{"formula": "YAl3O6", "sg": "C2/m", "case": "-0.75% biaxial strain in the (001) plane", "xc": "DFT (PBE)", "elastic strain energy [meV/atom]": 1.511, "avg. in-plane stress (+ = tension) [GPa]": -2.516}
{"formula": "hexagonal LaCuSn", "sg": "P63/mmc", "xc": "DFT (PBEsol)", "theoretical Eg [eV]": 0.00}